cubic nickel disilicide (space group Fm-3m), V_Ni–V_Si complex by r2SCAN meta-GGA (remark: not checked against measurements) => migration activation volume -2.2 Å³
MoSi2 (space group I4/mmm), Mo-Si divacancy by r2SCAN meta-GGA (remark: not checked against measurements; a lower path may exist; uses lower magnetic states in which it wasn't relaxed) => activation volume of migration along the c axis 1.4 Å³, effective attempt frequency from the Vineyard formula, c direction 1100 THz, absolute value of the imaginary vibrational frequency at the transition state for the jump along the c axis 4.5 THz